Calculated properties

RPBE//rev-vdW-DF2 gives RhCl(CO)2(ads) → RhCl(CO)(ads) + CO(ads) on Al-covered Rh(111), initial Al coverage 11.9 atoms nm⁻² (1.01 nm² surface supercell) (remark: a bond is so stretched that an adsorbate may be little more than its pieces; an adsorbed state may be short-lived; it may split as it lands; the search may have missed a lower arrangement of the layer) an activation barrier from the adsorbed reactant of 0.75 eV. r2SCAN+rVV10//rev-vdW-DF2 gives *CH3CH(CH3)OH → *CH3CH(CH3)O + *H on Ru(0001) predosed with oxygen to 9.8 atoms nm⁻² (1.02 nm² surface supercell) (remark: the same calculation in rev-vdW-DF2 missed its lab check on clean surfaces' barriers) an activation barrier from the adsorbed reactant of 1.45 eV and an energy of the transition state less that on the clean surface, both relative to the gas of 0.34 eV. rev-vdW-DF2 predicts that CH2CCHNH* → CH2CCHN* + H* on θ-CuAl2(101) (Al/Cu-terminated) (remark: this method missed its lab check) has an activation barrier from the adsorbed reactant of 1.93 eV. rev-vdW-DF2 gives the reaction hfac* → CHC(CF3)O* + CF3CO* on Ir(100) (hfac: hexafluoroacetylacetonate) (remark: this method missed its lab check) an activation barrier from the adsorbed reactant of 0.58 eV. r2SCAN+rVV10//rev-vdW-DF2 predicts that the reaction Ru(C6H6)(chd)* → Ru(cyclo[CCHCHCHCHCH])(chd)* + H* on Al-terminated RuAl(100) precovered with 6.2 CH3 per nm² (1.61 nm² cell, chd: 1,3-cyclohexadiene) (remark: the same calculation in rev-vdW-DF2 missed its lab check on clean surfaces' barriers; the barrier may be too high, as the path starts above the reactants' lowest state) has an activation barrier from the adsorbed reactant of 2.23 eV and an energy of the transition state relative to the gas-phase reactant of 1.34 eV. rev-vdW-DF2 gives the reaction MoO2(acac)2* → MoO2(acac)* + acac* on Mo(110) precovered with 4.6 NH per nm² (1.75 nm² cell, acac: acetylacetonate) (remark: this method missed its lab check on clean surfaces' barriers; only an estimate, as no saddle converged) an activation barrier from the adsorbed reactant of 1.67 eV, an energy of the transition state relative to the gas-phase reactant of -3.83 eV and an energy of the transition state less that on the clean surface, both relative to the gas of 2.13 eV. r2SCAN+rVV10//rev-vdW-DF2 gives the reaction CH3NH2* → CH3* + NH2* on Mo/Si-terminated tetragonal MoSi2(110) (remark: the same calculation in rev-vdW-DF2 missed its lab check) an activation barrier from the adsorbed reactant of 2.48 eV and an energy of the transition state relative to the gas-phase reactant of 1.05 eV. r2SCAN+rVV10//rev-vdW-DF2 predicts that the reaction SiHCl3* → SiHCl2* + Cl* on Ni/Si-terminated NiSi(111) precovered with 1.3 iPr-amd per nm² (1.54 nm² cell, iPr-amd: N,N'-diisopropylacetamidinate) (remark: the same calculation in rev-vdW-DF2 missed its lab check on clean surfaces' barriers; a lower path, on which other bonds change too, may exist) has an activation barrier from the adsorbed reactant of 1.36 eV, a reverse activation barrier from the separately adsorbed products of 2.87 eV and an energy of the transition state relative to the gas-phase reactant of 0.85 eV. optB88-vdW//rev-vdW-DF2 gives dissociation of adsorbed C2H2 into 2 adsorbed CH on the Al-terminated Ni2Al3(10-11) surface (remark: the same calculation in rev-vdW-DF2 missed its lab check) an activation barrier from the adsorbed reactant of 1.94 eV and an energy of the transition state relative to the gas-phase reactant of -1.00 eV. RPBE//rev-vdW-DF2 predicts that loss of one H atom from adsorbed CH3C(CH2)N to the surface, forming CH2C(CH2)N* and H*, on Al-terminated NiAl(100) has an activation barrier from the adsorbed reactant of 0.97 eV. optB88-vdW//rev-vdW-DF2 gives the reaction SiF2CH3* → CH3* + SiF2* on Si/Ti-terminated C54-TiSi2(131) (axes a < b < c) (remark: the same calculation in rev-vdW-DF2 missed its lab check) an activation barrier from the adsorbed reactant of 0.72 eV. RPBE//rev-vdW-DF2 predicts that the step in which adsorbed cyclo[CH2CH2CH2CH2CH2] gives up H to the Al-terminated ZrAl3(110) surface of the D0_23 phase, leaving cyclo[CH2CH2CH2CH2CH]* (remark: the reactant is unbound in this method, so this means little) has an activation barrier from the adsorbed reactant of 1.43 eV.